First-principles data

With HSEsol, we obtain for monoclinic PtWS2Se2 in C2/m, #12 a calculated band gap E_g of 0.00 eV.
Calculations on Ni3GeSi2 in Pm (+2% uniaxial strain along [001]) with DFT (PBEsol) yield a calculated band gap E_g of 0.00 eV.
With GFN1-xTB (tight binding), we obtain for trigonal Ge3Si in P3m1, #156 (remark: without LO-TO splitting) a highest phonon wavenumber at q = 0 (without LO–TO splitting) of 324 cm-1.
Calculations on a nanosheet of TiTe2 with RPBE (remark: without LO-TO splitting) yield a highest phonon wavenumber at q = 0 (without LO–TO splitting) of 255 cm-1.
With MACE-MPA-0 (machine-learned potential), we obtain for rhombohedral GeSiCSn in R3m, #160 a volume of 18.8 Å^3/atom.
With PET-OMat-S (machine-learned potential), we obtain for orthorhombic Ti2VZrSi4 in Cmmm, #65 a volume of 15.2 Å^3/atom.
With AM05, we obtain for rhombohedral HfSi4CGe4 in R3m, #160 (at p = 7.5 GPa) a calculated band gap E_g of 0.00 eV.
Calculations on AgIn in Cmmm with DFT (PBEsol) yield a volume of 20.0 Å^3/atom.